DFT results

Formula, System, Functional, Mean in-plane stiffness (2D Young's modulus) [N/m]
InBiPI, isolated sheet, GGA-PBE, 41.35
WSe2, isolated sheet, r²SCAN, 124.3
ordered WS0.5Se1.5, isolated sheet, CHGNet 0.3.0 (machine-learned potential), 70.87
GaSe, sheet, SevenNet-l3i5 (machine-learned potential), 47.52
MoSeTe, isolated sheet, PET-OMat-S (machine-learned potential), 80.12
GeSb2Te4, isolated sheet, SevenNet-l3i5 (machine-learned potential), 52.20
InSe, isolated sheet, PET-MAD-S 1.6 (machine-learned potential), 49.91
PbSe, sheet, SevenNet-0 (machine-learned potential), 35.52
MoO2, isolated sheet, revPBE, 200.3
ordered AlSe0.5S0.5, isolated sheet, MACE-MPA-0 (machine-learned potential), 71.00
Ta2SiS2, isolated sheet, PET-OMAD-S (machine-learned potential), 50.83
WMoSe4, sheet, GGA-PBE, 109.5
ordered WS1.5Se0.5, isolated sheet, PET-OMAD-S (machine-learned potential), 130.1
GaTe, isolated sheet, PET-OMAD-S (machine-learned potential), 54.19
HfS2, isolated sheet, MACE-MPA-0 (machine-learned potential), 78.82
SbNbC2, isolated sheet, GGA-PBEsol, 132.4